- T-phase (P42/nmc) ZrO2 (110) film with 6 layers of metal ions and vacuum on both sides, indices based on a 3.6 × 3.6 × 5.2 Å unit cell, -3% in-plane biaxial strain, no adsorbates: LDA on r2SCAN+rVV10 geometries (remark: not checked against measurements) E_rel of the parent bulk at equal strain (ref. unstrained bulk m-phase, P21/c) 69.0 meV per cation
- unsupported (011) nanosheet comprising 8 cationic layers of orthorhombic Pca21-HfO2, unpassivated film, in-plane lattice biaxially strained by +1.5%, c is the polar axis: PBEsol on r2SCAN+rVV10 geometries (remark: not checked against measurements) E_rel of the parent bulk at equal strain (ref. unstrained bulk m-phase, P21/c) 76.9 meV per cation
- Pbcn Hf0.5Zr0.5O2 (111) slab in vacuum (5 cation layers), layered order with alternate Hf and Zr planes, 4.9 × 5.7 × 5.2 Å reference cell for indices, +3% biaxial lattice strain, no surface passivation: one-shot HSE06 on r2SCAN+rVV10 orbitals and geometries (remark: not checked against measurements) E_rel of the parent bulk at equal strain (ref. unstrained bulk m-phase, P21/c) 144.7 meV per cation